First-principles data

partially I-substituted Si(111):H (one H per top Si atom, 2.6 H nm⁻² exchanged for I), surface area of 1.15 nm² per cell; r²SCAN+rVV10 (remark: from a provisional projection); mean I-Si ICOHP for added I bonded to 1 Si -5.21 eV; ICOBI-derived mean bond order of I–Si bonds formed by added I having 1 Si in the first coordination shell 0.92